Na5HfP3 in P21/c, #14
functional: HSE06
ΔEf: -0.66 eV per atom

α-quartz-type ferric phosphate
functional: r2SCAN+U
ΔEf: -2.18 eV per atom
experiment: formation enthalpy = -1267 kJ/mol (α, 298 K)

chalcopyrite In0.5Al0.5As
functional: r2SCAN+rVV10
ΔEf: -0.48 eV per atom

ScGaO in P21/c, #14
functional: r²SCAN
ΔEf: -2.29 eV per atom

TaGe9 in Cmcm
functional: r²SCAN
ΔEf: 0.01 eV per atom

LiRuO3 in R3c, #161
functional: r²SCAN
ΔEf: -1.47 eV per atom

Pt3RhO5 in Pm, #6
functional: r²SCAN
ΔEf: -0.58 eV per atom

Ti4Te5 in P63/mmc, #194
functional: r2SCAN+rVV10
ΔEf: -0.78 eV per atom

PrY2H6 in Immm
functional: r2SCANh
ΔEf: -0.78 eV per atom

CuMoF5 in P-1, #2
functional: r2SCAN+U
ΔEf: -2.35 eV per atom

As5F3 in P-3, #147
functional: r2SCAN+rVV10
ΔEf: -1.11 eV per atom

Th5Pt4Cd in P4/mbm, #127
functional: r²SCAN
ΔEf: -1.00 eV per atom